Q: What does RPBE//rev-vdW-DF2 give for the loss of one H atom from adsorbed CH3CHCHC(CH3)O to the Mo(110) surface, leaving CH3CCHC(CH3)O* and H*?
A: The activation barrier relative to the adsorbed reactant is 0.30 eV and the apparent activation energy relative to the gas-phase reactant is -0.97 eV.

Task: estimate the optB88-vdW//rev-vdW-DF2 result for the loss of one H atom from adsorbed CH3C(C)C(CH)(CH3)O to the Ru(0001) surface, leaving CH3C(C)C(C)(CH3)O* and H* (remark: the same calculation in rev-vdW-DF2 missed its lab check).
Answer: activation barrier relative to the adsorbed reactant 0.33 eV